DFT results

BEEF-vdW predicts that Ru substituting for Ti in TiBiAl2O6 in R3 (1 in 4) has a density of states within about 0.4 eV of the Fermi level of 0.246 states/eV per atom, a spin polarisation near the Fermi level of 64.65 %, a net spin moment of the cell of 2 μB and a largest spin moment on one atom of 0.610 μB.
r2SCAN meta-GGA predicts that the (010) face of La₂Mn₂CGe₂ in C2/m, #12 (slab thickness = 8.2 Å) (remark: doubtful) has a work function of 3.55 eV.
SevenNet-l3i5 (machine-learned potential) gives CuAlF₆ in R3̄, #148 an elastic constant C44 of 57.65 GPa, a Poisson's ratio (Hill average) of 0.101, a longitudinal speed of sound in a polycrystal of 5.056 km/s, a transverse speed of sound in a polycrystal of 3.369 km/s and an elastic Debye temperature of 485.9 K.
HSE06 hybrid DFT predicts that the (100) face of ordered Cs₀.₅Rb₀.₅BiS₂ in C2, #5 (slab thickness = 7.8 Å) has a calculated smallest direct gap of 2.564 eV.
optB88-vdW gives a neutral Ir vacancy in Ir2AuTe4 in Fd-3m (56-atom cell) a density of states within about 0.4 eV of the Fermi level of 0.454 states/eV per atom.
r²SCAN+rVV10 predicts that Au_Ta in orthorhombic lanthanum tantalate (1 of 4 replaced) (remark: doubtful: it includes the strain energy of another functional's geometry) has a substitution energy of 11.90 eV.
r²SCAN+rVV10 gives a two-dimensional crystal of NiPSe₃ (nickel phosphorus triselenide) in C2/m, #12 (2 monolayers) (remark: not the ground state) an ionization potential of 5.22 eV.
HSE06 hybrid DFT gives RbLiSnBr3Cl3 in P1 a density of 3.098 g/cm³, a mean distance to the nearest neighbour of 2.611 Å, a lattice constant a of 6.751 Å, a lattice constant b of 6.749 Å, a lattice constant c of 7.508 Å and a mean distance from Cl to its 2 nearest neighbours of 2.514 Å.
BLYP+D3 gives the (100) face of ordered AlP₀.₈Sb₀.₂ in I4̄, #82 (slab thickness = 17.7 Å) (remark: doubtful: it includes the strain energy of another functional's geometry) a surface energy of 1.62 J/m².
DFT (PBEsol) predicts that MoInO₄ in P2₁/c, #14 has a net moment of 0.07 μB per atom.
HSE12s predicts that the (110) face of Fe₃Ni₈ in C2/m, #12 (slab thickness = 9.5 Å) (remark: doubtful: the run may have ended in a false, metastable or unconverged electronic or spin state) has a spin polarisation near the Fermi level of 12.98 % and a largest spin moment on one atom of 3.602 μB.
r²SCAN+D3(BJ)-ATM gives the (100) face of Zr₂Ag₃ in P4/nmm, #129 (slab thickness = 5.2 Å) a work function of 3.74 eV.